DFT results

## C3H3BrN2O3 in P21/m, -0.5% biaxial strain in the (100) plane
HSEsol results
calculated smallest direct gap: 4.266 eV

## Sr2CdGeN in P21/m
DFT (r2SCAN) results
shortest distance from Cd to its first shell of neighbours: 2.175 Å
longest distance from Cd to its first shell of neighbours: 2.175 Å

## rhombohedral ZrTiSnS6 in No. 146
PET-MAD-S 1.6+D3(BJ) (machine-learned potential) results
lowest optical phonon at the zone centre (negative if imaginary): 56.76 cm⁻¹

## Ta3FeCo7Sn in R3m, at 12 GPa
DFT (r2SCAN) results
net magnetic moment: 0.54 μB per atom